Relaxed structures from a DFT study of randomly placed Cl atoms on Ni sites in NiAl (Pm-3m); 11.8 per 100 lattice sites, or 24% of the Ni sites

They can include metastable forms, forms that only their symmetry keeps from distorting, and reference structures, such as a clean host or a free molecule. Many lattices were held, and may come from another functional. Learned potentials proposed many of the starting structures, and made any amorphous part.

A periodic cell (106 Al, 25 Cl and 81 Ni atoms), relaxed in PBEsol with the lattice free:
212
Lattice="-0.1314 -11.4125 5.7399 5.3147 -6.7888 -13.7008 15.2252 2.1747 1.1889" pbc="T T T"
Al 15.077 -6.265 -12.314
Al 12.607 -5.253 -12.195
Ni 5.813 -7.396 -11.536
Ni 8.699 -10.044 -11.363
Ni 8.416 -7.096 -11.19
Ni 11.417 -10.018 -11.008
Cl 16.472 -8.357 -10.993
Ni 11.102 -6.81 -10.937
Cl 4.529 -5.658 -10.804
Ni 13.822 -10.061 -10.526
Ni 13.655 -6.63 -10.496
Al 7.059 -8.84 -10.13
Al 6.814 -5.753 -10.069
Al 6.924 -11.488 -10.029
Al 9.746 -8.48 -9.757
Al 9.697 -11.262 -9.596
Al 19.314 -9.395 -9.59
Al 9.491 -5.528 -9.59
Al 12.409 -8.333 -9.41
Al 12.141 -5.259 -9.264
Al 12.468 -11.329 -9.16
Al 14.945 -5.228 -9.16
Ni 17.583 -7.929 -9.114
Cl 17.131 -5.644 -9.123
Al 15.095 -8.222 -9.034
Al 19.666 -6.776 -8.978
Ni 5.862 -15.839 -8.779
Al 19.849 -12.091 -8.766
Ni 8.503 -15.625 -8.486
Ni 8.256 -12.885 -8.461
Cl 4.368 -7.922 -8.275
Cl 17.39 -2.687 -8.154
Ni 10.926 -9.682 -8.061
Ni 10.76 -6.915 -8.109
Ni 10.877 -12.57 -8.026
Cl 6.401 -5.531 -7.922
Cl 18.017 -11.335 -7.804
Ni 13.526 -6.729 -7.801
Ni 13.519 -3.798 -7.778
Ni 13.572 -9.575 -7.73
Cl 15.42 -12.876 -7.626
Cl 7.206 -9.198 -7.468
Cl 4.479 -11.038 -7.251
Al 6.699 -11.573 -7.179
Al 7.114 -17.136 -7.133
Al 6.706 -14.39 -7.148
Al 17.165 -9.074 -7.095
Al 9.754 -16.926 -6.827
Al 9.525 -14.178 -6.824
Al 9.268 -8.295 -6.849
Al 9.063 -5.346 -6.848
Al 14.864 -14.769 -6.564
Al 11.809 -5.26 -6.571
Al 11.747 -2.496 -6.605
Al 12.194 -11.181 -6.504
Al 12.052 -8.187 -6.485
Al 12.133 -13.843 -6.425
Al 14.968 -10.986 -6.31
Al 14.689 -5.221 -6.289
Cl 3.736 -5.07 -6.303
Al 14.773 -2.311 -6.323
Al 19.612 -14.739 -6.203
Al 14.772 -8.068 -6.215
Cl 9.296 -11.336 -6.117
Cl 17.227 -14.926 -6.002
Cl 16.897 -5.33 -5.731
Ni 7.843 -6.872 -5.451
Ni 8.035 -15.555 -5.397
Ni 7.623 -12.935 -5.437
Cl 5.756 -7.371 -5.355
Ni 10.382 -6.81 -5.255
Ni 10.765 -15.422 -5.172
Ni 4.233 -10.496 -5.15
Ni 10.607 -9.645 -5.245
Ni 10.197 -3.883 -5.183
Ni 7.516 -3.777 -5.086
Ni 13.153 -3.78 -5.095
Ni 13.318 -9.705 -4.975
Ni 13.161 -6.563 -4.989
Ni 13.435 -12.48 -4.852
Ni 16.142 -9.432 -4.876
Ni 13.472 -15.142 -4.767
Cl 18.697 -11.937 -4.754
Al 6.052 -11.626 -4.188
Al 6.327 -14.364 -4.034
Al 8.936 -8.392 -3.991
Al 9.161 -14.151 -3.766
Al 8.971 -11.24 -3.846
Al 5.588 -9.049 -3.76
Al 8.736 -5.487 -3.834
Cl 5.636 -4.468 -3.807
Al 17.195 -2.365 -3.752
Al 8.71 -2.21 -3.838
Al 11.827 -11.107 -3.652
Al 11.758 -8.171 -3.705
Al 11.608 -5.258 -3.702
Al 11.621 -2.466 -3.741
Al 14.517 -2.328 -3.689
Al 11.822 -13.87 -3.58
Al 14.852 -11.029 -3.528
Al 14.569 -8.069 -3.535
Al 17.232 -7.884 -3.49
Al 14.365 -5.084 -3.455
Al 14.812 -13.753 -3.386
Al 17.331 -5.128 -3.407
Al 18.199 -10.449 -3.219
Ni 3.32 -8.708 -3.234
Ni 7.132 -7.284 -2.953
Ni 3.909 -11.001 -2.819
Ni 7.537 -9.869 -2.651
Ni 4.793 -13.19 -2.63
Ni 7.539 -12.7 -2.615
Ni 9.986 -3.956 -2.61
Al 3.488 -15.036 -2.364
Ni 10.214 -9.704 -2.404
Ni 10.125 -6.816 -2.406
Ni 10.268 -12.5 -2.283
Al 4.627 -6.959 -2.306
Ni 16 -0.901 -2.259
Ni 13.109 -9.577 -2.225
Ni 13.031 -6.658 -2.188
Ni 15.887 -3.703 -2.192
Ni 13.221 -12.414 -2.108
Ni 16.094 -9.579 -2.11
Ni 15.79 -6.505 -2.064
Al 2.316 -1.7 -2.058
Al 2.224 -4.565 -1.974
Ni 16.146 -12.213 -1.784
Al 2.012 -7.325 -1.843
Cl 9.085 -2.104 -1.575
Al 5.102 -1.665 -1.64
Al 5.236 -4.401 -1.549
Cl 12.33 -1.854 -1.537
Al 5.945 -11.176 -1.429
Ni 5.835 -8.664 -1.306
Al 8.492 -8.107 -1.197
Al 8.778 -13.98 -0.963
Al 8.719 -11.154 -0.983
Al 11.324 -5.282 -1.015
Al 14.434 0.536 -0.981
Al 6.093 -13.942 -0.921
Al 11.532 -8.19 -0.938
Al 14.54 -2.338 -0.855
Al 11.595 -10.976 -0.845
Cl 7.396 -4.659 -0.828
Ni 0.789 -3.007 -0.837
Al 14.472 -10.88 -0.701
Al 14.417 -8.08 -0.75
Al 14.298 -5.156 -0.704
Ni 0.631 -0.324 -0.661
Al 17.205 -7.941 -0.629
Al 17.608 -10.612 -0.501
Ni 3.555 -8.715 -0.533
Ni 3.524 -0.241 -0.509
Ni 3.628 -5.908 -0.438
Ni 3.56 -3.209 -0.41
Ni 4.254 -12.252 -0.177
Ni 6.165 -0.159 0.053
Ni 7.294 -9.628 0.23
Ni 10.015 -6.875 0.343
Ni 9.928 -9.51 0.436
Ni 10.187 -12.434 0.526
Ni 12.78 -6.608 0.542
Cl 10.868 -3.532 0.48
Ni 12.91 -12.394 0.625
Ni 12.905 -9.482 0.632
Ni 15.825 -3.824 0.619
Ni 15.812 -9.455 0.746
Ni 15.861 -12.136 0.823
Ni 15.776 -6.664 0.765
Al 2.024 -1.781 0.801
Al 2.258 -10.301 0.867
Al 5.092 -10.167 0.909
Al 2.092 -7.452 0.872
Al 5.271 -7.401 0.877
Al 1.872 -4.553 0.884
Al 2.277 -13.107 0.974
Al 4.823 -1.72 1.139
Ni 11.981 -0.227 1.142
Al 4.9 -4.68 1.228
Cl 13.637 -1.791 1.34
Al 5.894 -12.867 1.556
Al 8.204 -7.839 1.553
Al 7.612 -5.029 1.572
Al 7.547 -1.516 1.593
Al 11.201 -5.346 1.746
Al 8.465 -10.964 1.768
Al 14.344 0.436 1.849
Al 11.388 -8.087 1.915
Al 11.37 -10.931 2.008
Al 14.18 -5.227 2.023
Al 14.244 -10.909 2.11
Al 14.235 -8.046 2.056
Ni 0.472 -6.17 2.151
Ni 3.799 -11.688 2.342
Ni 3.705 -8.774 2.314
Ni 3.279 -6.011 2.359
Ni 9.885 -9.427 3.106
Ni 12.736 -9.461 3.409
Ni 15.882 -9.512 3.377
Ni 15.776 -6.748 3.407
Al 2.074 -10.35 3.616
Al 1.943 -7.509 3.65
Cl 10.383 -4.475 3.569
Cl 8.438 -7.703 3.854
Al 4.849 -10.163 3.969
Al 4.759 -7.267 3.975
Cl 7.258 -10.63 4.132
Al 14.238 -8.114 4.728
Al 11.082 -10.226 5.003
Ni 8.791 -9.431 5.419
Ni 13.008 -9.551 6.173

A periodic cell (106 Al, 25 Cl and 81 Ni atoms), relaxed in PBEsol with the lattice free:
212
Lattice="-2.9774 5.1796 -11.9247 2.5815 -12.7987 -7.0833 -14.7131 -3.4219 -0.4598" pbc="T T T"
Al -13.679 -9.456 -18.357
Al -10.655 -9.577 -18.144
Al -7.751 -9.371 -17.985
Al -2.007 -6.193 -17.769
Al -4.825 -9.021 -17.596
Cl -14.359 -7.064 -17.162
Al -4.212 -4.695 -16.935
Ni -9.314 -8.128 -16.792
Ni -9.116 -10.598 -16.371
Ni -6.377 -10.41 -16.261
Ni -0.473 -7.428 -16.317
Al -16.061 -5.282 -16.273
Cl -12.285 -9.181 -16.152
Ni -3.295 -7.501 -16.167
Cl -11.373 -6.415 -16.173
Cl -8.084 -6.389 -16.106
Cl -9.656 -3.942 -16.136
Ni -14.278 -3.731 -15.525
Al -14.271 -9.408 -15.129
Ni -2.99 -3.304 -15.09
Al -13.482 -12.087 -15.039
Al -10.576 -12.027 -14.977
Ni -5.589 -3.819 -15.034
Al -7.803 -8.927 -14.874
Al -4.966 -8.749 -14.87
Al -2.216 -5.662 -14.948
Al -10.418 -9.038 -14.723
Al -1.76 -8.74 -14.651
Al -4.904 -6.082 -14.728
Ni -3.126 -0.574 -14.707
Al -12.677 -4.788 -14.208
Al -7.318 -5.191 -14.11
Cl -13.675 -7.368 -14.04
Al -10.052 -5.169 -13.98
Al -13.023 -2.222 -13.659
Al -10.125 -2.241 -13.726
Al -4.615 -2.226 -13.654
Al -16.247 -2.528 -13.554
Cl -14.972 -4.643 -13.503
Al -7.323 -2.263 -13.479
Al -10.11 0.52 -13.54
Ni -11.974 -10.719 -13.427
Ni -9.247 -10.632 -13.391
Ni -6.419 -10.273 -13.409
Ni -3.477 -7.472 -13.372
Ni -3.271 -10.171 -13.27
Ni -6.456 -7.473 -13.314
Al -7.181 0.562 -13.336
Ni -9.225 -7.294 -13.182
Ni -3.702 -4.611 -13.153
Al -4.47 0.833 -13.192
Ni -0.137 -9.993 -12.982
Ni -0.245 -7.382 -13.016
Ni -11.803 -6.609 -12.94
Al -2.13 -2.879 -12.928
Ni -11.503 -3.741 -12.452
Ni -14.648 1.827 -12.453
Ni -6.15 -4.004 -12.381
Ni -8.804 -3.871 -12.43
Ni -11.616 1.898 -12.375
Al -13.508 -9.194 -12.331
Ni -14.618 -0.932 -12.283
Al -10.754 -8.842 -12.096
Ni -3.311 -0.986 -12.1
Ni -11.613 -0.93 -12.138
Ni -6.08 2.372 -12.101
Al -10.664 -12.069 -11.957
Al -13.462 -12.038 -11.989
Al -7.768 -11.912 -12.008
Al -7.886 -8.928 -11.988
Al -4.918 -8.871 -11.961
Al -2.095 -5.994 -12.016
Ni -8.73 -0.917 -12.017
Ni -8.734 2.094 -12.037
Ni -5.898 -1.011 -11.948
Al -4.566 -11.575 -11.803
Al -1.863 -8.71 -11.769
Al -7.693 -5.995 -11.672
Al -4.893 -6.025 -11.719
Ni -2.742 2.488 -11.724
Al -1.664 -11.453 -11.644
Al -10.376 -5.66 -11.459
Al -13.051 -5.095 -11.214
Cl -0.643 -3.456 -11.146
Al -4.461 -2.964 -11.121
Al -13.094 -2.39 -10.751
Al -16.009 0.587 -10.824
Al -13.114 0.555 -10.8
Ni -12.14 -10.374 -10.732
Ni -9.325 -10.407 -10.65
Ni -6.418 -10.394 -10.66
Al -10.271 -2.567 -10.742
Al -7.351 -2.616 -10.693
Al -15.857 -2.24 -10.684
Ni -9.089 -13.51 -10.626
Al -7.647 0.544 -10.575
Al -10.312 0.603 -10.644
Ni -0.384 -7.11 -10.494
Al -3.755 0.642 -10.521
Al -4.404 3.816 -10.507
Ni -3.511 -7.577 -10.447
Ni -9.231 -7.483 -10.441
Ni -6.333 -7.537 -10.424
Ni -3.224 -10.218 -10.316
Ni -12.051 -7.279 -10.337
Al -1.811 -1.544 -10.315
Ni -0.371 -9.965 -10.173
Ni -6.343 -4.817 -10.055
Ni -8.895 -4.58 -10.025
Cl -5.743 1.505 -9.744
Ni -14.658 -4.026 -9.545
Al -13.523 -8.954 -9.413
Al -10.454 -11.985 -9.279
Al -7.713 -11.96 -9.285
Al -10.679 -9 -9.333
Cl -3.156 -3.513 -9.288
Ni -9.142 -1.147 -9.319
Ni -14.446 -0.803 -9.283
Al -10.576 -14.861 -9.168
Al -4.93 -11.82 -9.151
Al -7.86 -8.99 -9.167
Al -4.985 -9.031 -9.155
Ni -11.703 -0.841 -9.15
Cl -1.087 -5.504 -9.099
Ni -2.759 2.595 -8.959
Al -4.745 -6.178 -8.889
Al -13.627 -6.145 -8.92
Al -10.556 -6.016 -8.919
Al -1.834 -11.55 -8.804
Al -2.021 -8.694 -8.792
Al 0.661 -8.407 -8.753
Al -7.771 -6.305 -8.762
Ni -5.438 -3.096 -8.767
Al 1.069 -11.453 -8.648
Ni -2.515 -0.068 -8.576
Cl -4.505 -1.001 -8.36
Cl -7.259 -0.712 -8.279
Al -7.848 -3.625 -8.129
Cl -12.276 -12.329 -7.994
Ni -9.068 -13.499 -7.878
Ni -9.18 -10.51 -7.814
Ni -6.524 -10.423 -7.85
Al -15.928 -2.043 -7.799
Al -10.319 0.81 -7.809
Ni -3.617 -10.319 -7.723
Cl -11.63 -4.179 -7.72
Al -13.184 -2.269 -7.75
Ni -6.337 -13.278 -7.578
Ni -6.349 -7.737 -7.589
Al -7.311 1.447 -7.613
Al -10.213 -2.245 -7.5
Ni -0.496 -10.215 -7.398
Ni -0.285 -12.96 -7.266
Ni -6.223 -5.207 -7.278
Cl -11.168 -9.428 -7.16
Al -2.589 -6.564 -7.215
Ni -3.849 -4.538 -7.237
Al -4.106 1.285 -7.248
Al -1.072 -1.39 -7.125
Cl 0.644 -6.269 -6.761
Ni -0.837 -8.005 -6.709
Cl -10.017 -6.491 -6.74
Cl -13.121 -6.741 -6.57
Al -7.965 -11.946 -6.483
Cl -1.7 -3.735 -6.508
Al -5.206 -11.645 -6.412
Al -5.809 -3.136 -6.369
Ni -14.562 -0.653 -6.396
Al -7.907 -8.943 -6.34
Cl -4.443 -8.333 -6.344
Ni -11.742 -0.69 -6.31
Cl -2.935 -11.867 -6.187
Ni -14.666 -3.342 -6.069
Ni -8.317 -3.52 -5.76
Ni -2.548 0.101 -5.784
Cl -8.264 -0.569 -5.633
Ni 0.916 -8.988 -5.341
Al -7.3 -5.952 -5.299
Al -4.487 -5.53 -5.267
Al -10.104 -10.158 -5.205
Al -4.532 -1.135 -5.147
Al -13.113 -2.125 -4.852
Al -10.241 -2.197 -4.828
Al -13.158 -4.888 -4.708
Al -1.485 -7.203 -4.566
Al -10.04 -4.882 -4.605
Al -13.184 -7.763 -4.447
Al -9.518 -7.652 -4.412
Al -6.991 -2.011 -4.296
Al -1.187 -1.416 -4.287
Al -1.294 1.498 -4.26
Al -4.476 -8.005 -4.089
Al -1.472 -4.406 -4.102
Cl -3.08 -2.692 -4.007
Cl -5.466 -3.891 -3.555
Ni -11.623 -3.57 -3.319
Ni -11.674 -6.308 -3.201
Ni -3.066 -6.098 -3.203
Ni -8.435 -5.962 -3.194
Ni -14.709 -3.456 -3.247
Ni -8.647 -3.379 -3.208
Ni -5.71 -0.197 -3.187
Ni -5.643 -6.086 -3.119
Ni -2.908 -0.099 -2.996
Ni 0.092 -2.938 -2.758
Al -10.101 -1.959 -2.06
Al -13.143 -4.851 -1.85
Al -10.101 -4.764 -1.774
Al -7.222 -1.713 -1.727
Al -4.493 -1.492 -1.516
Al -1.391 -1.573 -1.408
Ni -14.683 -3.385 -0.543

A periodic cell (106 Al, 25 Cl and 81 Ni atoms), relaxed in PBEsol with the lattice free:
212
Lattice="0.0017 -6.0066 12.1194 -8.8801 8.8004 5.9534 -12.2439 -9.1289 -3.0908" pbc="T T T"
Al -10.488 -7.848 -1.672
Ni -12.314 -9.483 -0.675
Ni -9.232 -6.054 -0.201
Ni -15.059 -5.799 -0.111
Ni -9.011 -3.147 -0.144
Ni -6.35 -3.176 0.054
Ni -3.522 -3.084 0.113
Al -14.026 -8 0.242
Cl -11.618 -6.198 0.58
Cl -3.627 0.242 0.697
Al -1.216 0.855 0.758
Al -10.927 -8.4 0.906
Al -13.489 -4.448 1.309
Al -16.373 -4.497 1.385
Al -10.519 -4.274 1.358
Al -7.836 -4.718 1.517
Al -16.362 -1.712 1.527
Al -4.944 -4.611 1.645
Al -5.028 -1.887 1.554
Al -13.483 -1.633 1.56
Al -7.742 -1.867 1.673
Al -10.734 -1.587 1.673
Cl -13.466 -7.679 2.638
Ni -14.874 -5.907 2.574
Ni -3.045 -3.245 2.621
Ni -3.304 -0.72 2.758
Ni -5.471 3.319 2.818
Cl -12.963 -10.589 2.855
Cl -10.33 -7.22 2.948
Ni -6.334 -6.2 2.946
Ni -17.723 -3.229 2.897
Ni -12.079 -3.2 2.914
Ni -17.922 -0.299 2.955
Ni -14.812 -3.341 3.05
Ni -9.319 -3.214 3.091
Ni -6.363 -0.384 3.055
Ni -6.56 -3.345 3.191
Ni -9.108 -0.381 3.222
Ni -11.849 -0.022 3.209
Cl -15.033 -0.353 3.45
Al -4.427 1.282 3.473
Al -1.451 -1.818 3.738
Al -7.654 1.628 4.094
Al -13.4 -5.034 4.155
Al -4.696 -2.132 4.158
Al -19.32 -1.864 4.229
Al -16.273 -4.757 4.424
Al -9.672 4.31 4.378
Al -7.907 -4.817 4.513
Al -10.646 -4.692 4.522
Al -5.116 -4.733 4.516
Al -16.51 -1.902 4.518
Al -13.402 -1.727 4.538
Al -10.636 -1.716 4.549
Al -6.917 4.337 4.481
Al -7.798 -7.574 4.61
Al -7.884 -1.855 4.598
Al -16.568 1.319 4.551
Al -13.471 1.376 4.569
Al -13.937 4.218 4.557
Al -2.516 -4.307 4.671
Al -10.282 1.122 4.72
Al -10.369 -10.617 4.778
Al -13.484 -7.933 4.926
Al -13.633 -10.986 5.1
Al -10.709 -7.783 5.07
Cl -11.912 3.511 5.337
Cl -6.407 -0.045 5.378
Ni -18.01 -3.47 5.614
Cl -4.477 1.94 5.744
Ni -17.794 -0.304 5.806
Ni -14.94 -6.284 5.893
Cl -3.608 -1.023 5.896
Ni -8.669 2.898 5.877
Ni -8.443 5.648 5.948
Ni -17.785 -6.155 5.971
Ni -12.144 -6.175 6.047
Cl -12.765 -3.735 6.014
Ni -6.547 -3.372 5.984
Ni -9.241 -3.262 6.039
Ni -15.011 -3.008 5.979
Ni -12.14 -0.178 5.996
Ni -15.201 2.709 5.977
Ni -11.743 -12.116 6.113
Ni -9.26 -6.124 6.139
Ni -6.414 -6.144 6.149
Ni -3.732 -5.878 6.068
Ni -14.889 -0.186 6.145
Ni -12.007 -9.428 6.206
Ni -14.939 -9.254 6.26
Ni -9.089 -9.065 6.266
Ni -4.003 -3.258 6.35
Ni -9.509 -0.522 6.336
Al -10.356 6.771 7.026
Al -16.48 -4.526 7.223
Al -19.323 -2.106 7.154
Al -6.923 4.218 7.217
Al -11.09 -2.068 7.267
Al -16.484 -1.719 7.342
Al -16.661 -7.809 7.356
Al -4.839 -7.72 7.376
Al -19.141 -4.659 7.426
Al -7.602 -1.469 7.387
Al -16.594 1.199 7.354
Al -10.573 1.373 7.44
Al -10.305 4.111 7.419
Al -13.447 -7.706 7.549
Al -13.547 1.354 7.488
Al -7.832 -4.667 7.586
Al -2.333 -4.464 7.649
Al -7.553 1.625 7.57
Al -10.622 -7.601 7.681
Al -7.664 -7.549 7.684
Al -13.827 -4.918 7.735
Al -5.096 -4.794 7.703
Al -10.653 -4.676 7.67
Al -13.654 -1.541 7.682
Al -13.408 -10.583 7.757
Al -10.526 -10.578 7.765
Al -7.822 -10.411 7.916
Al -4.707 -1.286 7.908
Al -4.208 1.357 7.914
Ni -18.094 -0.485 8.493
Ni -8.489 5.857 8.549
Ni -2.925 -6.491 8.629
Ni -6.304 -2.968 8.565
Ni -17.984 -6.173 8.78
Ni -15.167 -3.132 8.834
Cl -15.643 -6.414 8.919
Ni -6.142 0.233 8.893
Ni -6.08 -9.198 8.983
Ni -14.856 -9.147 8.988
Ni -12.129 -6.188 8.959
Ni -3.523 -2.836 8.982
Ni -15.304 -0.096 8.982
Ni -8.695 0.169 8.967
Ni -12.194 2.929 8.959
Ni -12.09 -8.973 9.119
Ni -9.273 -6.065 9.078
Ni -12.497 -3.463 9.077
Ni -17.776 -3.25 9.058
Ni -9.06 -12.229 9.173
Ni -9.189 -8.807 9.175
Ni -20.242 -3.321 9.204
Cl -9.809 -1.736 9.181
Cl -8.799 3.639 9.4
Cl -12.389 -12.232 9.684
Al -0.778 -5.269 9.809
Cl -12.069 -0.13 9.898
Cl -4.479 -5.804 10.038
Al -8.271 -3.784 10.093
Al -10.326 1.687 10.084
Al -16.681 -1.487 10.293
Al -4.585 -8.058 10.429
Al -10.497 -10.348 10.523
Al -7.521 -7.8 10.485
Al -10.914 -4.746 10.504
Al -5.429 -3.661 10.539
Al -13.818 -1.926 10.491
Al -13.817 1.317 10.498
Al -7.757 -10.628 10.62
Al -16.341 -10.201 10.631
Al -13.474 -7.575 10.607
Al -10.661 -7.501 10.606
Al -13.734 -4.824 10.574
Al -16.41 -4.639 10.578
Al -7.032 -1.269 10.569
Al -13.559 -10.352 10.662
Al -19.05 -4.673 10.719
Al -7.219 1.463 10.683
Al -16.324 -7.616 10.809
Al -4.237 -1.292 10.819
Cl -2.409 -3.635 10.854
Al -10.525 -2.186 11.372
Cl -6.885 -5.396 11.483
Ni -9.123 0.086 11.474
Ni -15.215 -0.137 11.911
Ni -12.346 -3.461 11.974
Ni -12.444 -0.752 12.036
Ni -11.976 -8.886 12.105
Cl -15.668 -2.883 12.096
Cl -9.5 4.187 12.078
Ni -17.882 -9.071 12.161
Ni -14.882 -8.934 12.155
Ni -14.983 -6.21 12.199
Ni -17.626 -6.088 12.219
Ni -12.367 -6.112 12.193
Ni -8.352 -2.255 12.163
Ni -5.561 0.195 12.249
Ni -17.97 -3.253 12.436
Ni -5.681 -2.395 12.406
Cl -9.249 -6.258 12.548
Al -11.06 1.233 12.642
Al -3.75 -3.489 13.103
Al -19.398 -4.903 13.546
Al -19.112 -7.71 13.589
Al -10.959 -4.688 13.598
Al -13.687 -1.945 13.582
Al -9.721 -0.758 13.629
Al -6.461 -4.43 13.677
Al -6.645 1.686 13.725
Al -16.397 -4.767 13.776
Al -13.654 -4.661 13.75
Cl -8.769 -3.68 13.779
Al -7.072 -1.134 13.81
Cl -8.81 1.951 14.021
Ni -12.066 -0.161 14.547
Cl -11.139 -2.257 14.749
Ni -15.104 -3.189 15.245
Ni -8.425 0.037 15.51
Al -10.647 0.94 16.415
Ni -8.846 2.142 17.695
